First-principles data

Within GGA-PBEsol, CdCoO₂ (Pmmm) is found to have an electronic density of states near the Fermi level (within about 0.4 eV) of 0.903 states/eV per atom and a largest on-site spin moment of 2.422 Bohr magnetons.
Hf3ScTi4Si8 (Pm) (+2.4% biaxial strain in the (001) plane, other dimensions held) was studied in GGA-PBEsol, where its electronic density of states near the Fermi level (within about 0.4 eV) equals 0.431 states/eV per atom, its strain-induced change in total energy equals 18.99 meV atom⁻¹ and its mean in-plane stress σ∥ (positive = tensile) equals 7.610 GPa.
Within AM05, ordered Zr₀.₂₅Ti₀.₇₅Si (Cc) (+1.5% biaxial strain in the (001) plane, other dimensions held) is found to have an electronic density of states near the Fermi level (within about 0.4 eV) of 0.428 states/eV per atom.
As₂HfOs₂Ti (Amm2) (-0.5% biaxial strain in the (100) plane) was studied in GGA-PBEsol (remark: doubtful: the average over energy may be far from the value at the Fermi level itself, and can even change the other way), where its electronic density of states near the Fermi level (within about 0.4 eV) equals 0.548 states/eV per atom.
Hf₂Mo₃N₆W (P3m1) (-1.6% uniaxial strain along [0001]) was studied in r²SCAN, where its electronic density of states near the Fermi level (within about 0.4 eV) equals 0.390 states/eV per atom, its strain-induced change in total energy equals 5.086 meV atom⁻¹ and its uniaxial stress (tension positive) equals -9.473 GPa.
Within r²SCAN, Hg₃InNa₈Pb₄ (P6̄m2) (+3% biaxial strain in the (0001) plane) is found to have an electronic density of states near the Fermi level (within about 0.4 eV) of 0.288 states/eV per atom.
Within LAK, FeTaO2S2 (P2/m) is found to have an electronic density of states near the Fermi level (within about 0.4 eV) of 0.271 states/eV per atom and a largest on-site spin moment of 3.624 Bohr magnetons.
Within GGA-PBE, Au5Ag6Al3 (P3m1) is found to have an electronic density of states near the Fermi level (within about 0.4 eV) of 0.253 states/eV per atom.